crystal; symmetry; system; experiment; theory; remark; result
diphosphorus triselenide; -; two-dimensional crystal, in-plane uniaxial ε = -1%, ⊥ shortest lattice translation; -; PBE; -; electron affinity 3.60 eV
antifluorite magnesium plumbide; -; +1% uniaxial deformation along [110]; -; EAM (force field); without LO-TO splitting; highest Γ-point phonon frequency 160 cm-1
RuZrCrN₃; I4mm, No. 107; lattice parameters set to HfZrCrN₃ values; -; PBE; -; spin polarization around the Fermi energy 26.04 %
B2AlP2As; P3m1; -1.2% uniaxial strain along [0001]; -; TPSS; -; computed band-gap energy 0.74 eV
SnSi4Ge11; Pm; -; -; revTPSS; doubtful: it includes the strain energy of another functional's geometry; formation energy per atom 0.03 eV/atom
divanadium hydride; C222, No. 21; -; VH0.5 (alloy): band gap 0 eV (a metal, no gap); PBEsol; -; computed band-gap energy 0.00 eV
MoTe₄Br; -; two-dimensional crystal, in-plane uniaxial ε = -1%, ⊥ shortest lattice translation; -; PBEsol; -; lowest Γ-point phonon frequency excluding acoustic modes (imaginary reported as negative) 17.80 cm-1
In₃AlN₂As₂; Cmm2, No. 35; -; -; PET-MAD-S 1.6 (machine-learned potential); -; volume 19.8 Å3/atom
Na2MnNiO4; I-4m2; -; -; PBEsol; -; formation energy per atom -1.36 eV/atom
Li2LaCd; Fm-3m; on the lattice of Li2LaIn; -; WC; -; "density of states within about 0.2 eV of the Fermi energy 1.148 states/eV per atom; mean Fermi velocity ⟨v_F⟩ 2.631 10⁵ m/s"
rock-salt silicon carbide; -; uniaxially strained by +3.6% along [111], zero transverse strain; -; PBEsol; -; "density of states within about 0.2 eV of the Fermi energy 0.161 states/eV per atom; mean Fermi velocity ⟨v_F⟩ 5.971 10⁵ m/s; strain energy per atom 22.24 meV per atom; uniaxial stress (+ tensile, − compressive) 22.63 GPa"
ZrTi₂N₃; Immm, No. 71; -3% uniaxial deformation along [010]; -; PBE; -; "density of states within about 0.2 eV of the Fermi energy 0.412 states/eV per atom; strain energy per atom 15.66 meV per atom; uniaxial stress (+ tensile, − compressive) -16.18 GPa"
HfSnO₄; P4̄m2, No. 115; -; -; PBE; without LO-TO splitting; highest Γ-point phonon frequency 666 cm-1
P-gold monobromide; -; -; -; optB88-vdW; -; "C33 24.66 GPa; C44 9.22 GPa; Voigt-Reuss-Hill Poisson ratio ν_VRH 0.324"
stannic oxide; P6₂22, No. 180; -; SnO2 (P42/mnm): formation enthalpy -570 kJ/mol, or -1.97 eV/atom; PBEsol; -; formation energy per atom -1.31 eV/atom
fcc elemental silver; -; under 4 GPa pressure; Ag (Fm-3m) at ambient pressure: band gap 0 eV (a metal, no gap); PBEsol; -; computed band-gap energy 0.00 eV
YAl₂GaN₄; Cmmm, No. 65; -; -; RPBE; -; m_e* 0.21 m0
TiWN; P3m1; -; -; PBE; -; "unit-cell parameter a 3.006 Å; c lattice constant 4.707 Å; mass density 11.08 g/cm3; avg. NN distance r_NN 2.095 Å; shortest Ti–X distance (X in the first shell) 2.077 Å; d_max from Ti to its first coordination shell 2.077 Å"
CsTlCl3; Fm-3m; +1% uniaxial strain along [111]; -; PBE; doubtful; m_e* 0.31 m0
Al₃B₅N₈; C2, No. 5; -; -; optB88-vdW; -; m_e* 0.98 m0
Ga₂InN₃; I4/mmm, No. 139; -; -; PBEsol; -; "mass density 7.725 g/cm3; avg. NN distance r_NN 2.080 Å; unit-cell parameter a 3.119 Å; c lattice constant 13.09 Å; Ga-site bond length averaged over the 6 nearest neighbours 2.182 Å"
proustite silver thioarsenite; -; -; -; TPSS; -; m_e* 0.45 m0
RuFe; Cmmm, No. 65; -; -; PBE; -; "unit-cell parameter a 2.862 Å; b 4.376 Å; c lattice constant 4.235 Å; mass density 9.824 g/cm3; avg. NN distance r_NN 2.556 Å"
TaNbV3Mn; R3m; -2% biaxial strain in the (0001) plane; -; PBE; -; volume 14.4 Å3/atom